Computed values

Mg2SrAs2(10-11) surface (P-3m1), 10.1 Å thick film by r²SCAN → E_vac − E_CBM 2.08 eV
Al2Te5 (C2/m), freestanding sheet, number of layers: 1 by LDA → E_vac − E_CBM 3.87 eV
Pb5HgTe6 (C2/m), (010) surface, 13.5 Å film by HISS → E_vac − E_CBM 3.59 eV
Ga3BNAs3(010) surface (Cm), 7.3 Å thick film by HSE06 → E_vac − E_CBM 3.72 eV
rutile GeO2 (P42/mnm), (100) surface, 8.9 Å film by r²SCAN → E_vac − E_CBM 5.95 eV
Sb2STe2 (P2/m), freestanding sheet, 2L by LDA → E_vac − E_CBM 5.01 eV
ordered Ga0.75Al0.25As0.75Sb0.25(11-20) surface (R3m), 10.2 Å thick film by PBEsol+D3(BJ) → E_vac − E_CBM 4.15 eV
HfLa2CaO6(010) surface (P21/c), 6.0 Å thick film by PBEsol → E_vac − E_CBM 1.99 eV